{"formula": "MgCdSe2", "sg": "I-42d", "xc": "SOGGA", "C33 [GPa]": 62.68, "C44 [GPa]": 21.08, "Voigt-Reuss-Hill Poisson ratio ν_VRH": 0.370, "longitudinal wave velocity of the polycrystalline aggregate [km s⁻¹]": 3.921, "shear sound speed (polycrystalline) [km s⁻¹]": 1.780, "ΘD (elastic) [K]": 199.4}
{"formula": "YPdAl₅", "sg": "P4/mmm, tetragonal", "xc": "HSE06", "C33 [GPa]": 204.7, "C44 [GPa]": 58.94, "Voigt-Reuss-Hill Poisson ratio ν_VRH": 0.218, "longitudinal wave velocity of the polycrystalline aggregate [km s⁻¹]": 6.531, "shear sound speed (polycrystalline) [km s⁻¹]": 3.922, "ΘD (elastic) [K]": 491.1}
{"formula": "MgSc₂SnO₆", "sg": "R3, rhombohedral", "xc": "PBEsol", "C33 [GPa]": 238.4, "C44 [GPa]": 78.57, "Voigt-Reuss-Hill Poisson ratio ν_VRH": 0.297, "longitudinal wave velocity of the polycrystalline aggregate [km s⁻¹]": 7.531, "shear sound speed (polycrystalline) [km s⁻¹]": 4.043, "ΘD (elastic) [K]": 595.9}
{"formula": "Rh₃Mg₂In", "sg": "P4/mmm, tetragonal", "xc": "r²SCAN", "C33 [GPa]": 220.3, "C44 [GPa]": 84.02, "Voigt-Reuss-Hill Poisson ratio ν_VRH": 0.277, "longitudinal wave velocity of the polycrystalline aggregate [km s⁻¹]": 5.291, "shear sound speed (polycrystalline) [km s⁻¹]": 2.939, "ΘD (elastic) [K]": 392.3}
{"formula": "CuGa₂Te₄", "sg": "I4̄2m, tetragonal", "case": "starting space group Fmm2", "xc": "r²SCAN", "C33 [GPa]": 52.05, "C44 [GPa]": 23.53, "Voigt-Reuss-Hill Poisson ratio ν_VRH": 0.291, "longitudinal wave velocity of the polycrystalline aggregate [km s⁻¹]": 3.189, "shear sound speed (polycrystalline) [km s⁻¹]": 1.732, "ΘD (elastic) [K]": 186.3}
{"formula": "scheelite-type PbWO4", "sg": "I41/a", "xc": "PBEsol", "C33 [GPa]": 95.31, "C44 [GPa]": 23.09, "Voigt-Reuss-Hill Poisson ratio ν_VRH": 0.349, "longitudinal wave velocity of the polycrystalline aggregate [km s⁻¹]": 3.566, "shear sound speed (polycrystalline) [km s⁻¹]": 1.716, "ΘD (elastic) [K]": 233.8}
{"formula": "CdSc₂CSn", "sg": "P4/mmm, tetragonal", "xc": "BEEF-vdW", "C33 [GPa]": 146.8, "C44 [GPa]": 50.23, "Voigt-Reuss-Hill Poisson ratio ν_VRH": 0.228, "longitudinal wave velocity of the polycrystalline aggregate [km s⁻¹]": 5.321, "shear sound speed (polycrystalline) [km s⁻¹]": 3.160, "ΘD (elastic) [K]": 389.4}
{"formula": "K2MnBr4", "sg": "I4/mmm", "xc": "r²SCAN", "remark": "not the ground state", "C33 [GPa]": 37.65, "C44 [GPa]": 5.81, "highest spin moment of any atom [Bohr magnetons]": 4.612, "Voigt-Reuss-Hill Poisson ratio ν_VRH": 0.313, "longitudinal wave velocity of the polycrystalline aggregate [km s⁻¹]": 3.132, "shear sound speed (polycrystalline) [km s⁻¹]": 1.633}